Task: estimate the r2SCAN+rVV10 result for the band of the Al-O stretch of OH bonded to Al (mixed with the bend of OH bonded to Al; motion of the slab's own bonds; the higher in wavenumber of 2 such; 2 modes per cell) on AlN(0001) covered by 3/4 ML OH + 1/4 ML H<sub>2</sub>O at Al atop sites (1.0 nm² cell) (remark: the slab has an unscreened polarization field; noisy force constants).
Answer: Cartesian IFC between the bonded atoms in the bond direction 16.7 eV/Å² and relative contribution of the named vibration to the band 37 %

Q: What does r2SCAN+rVV10 give for the band of the symmetric C-H stretch of CH2 bonded to C and Zn (one mode per cell) at the reacting site after the step O-H* + ZnEt2 → O-ZnEt* + C2H6 on amorphous InGaZnO<sub>4</sub> with 6.9 OH/nm² (1.2 nm² cell) (remark: one small patch, and a learned potential made the glass; noisy force constants; the product may have lower forms)?
A: The Cartesian IFC between the bonded atoms in the bond direction is 29.5 eV/Å².

Task: estimate the r2SCAN+rVV10 result for the band of the antisymmetric Si-C stretch of CH3 bonded to Si (mixed with the rock of CH3 bonded to Si; one mode per cell) at the reacting site after the step O-H* + SiMe3(NMe2) → O-SiMe3* + HNMe2 on hydroxylated bixbyite In<sub>2</sub>O<sub>3</sub>(111) surface with 3.4 bridging OH/nm² (1.8 nm² cell) (remark: noisy force constants; the product may have lower forms).
Answer: Cartesian IFC between the bonded atoms in the bond direction 14.6 eV/Å² and relative contribution of the named vibration to the band 56 %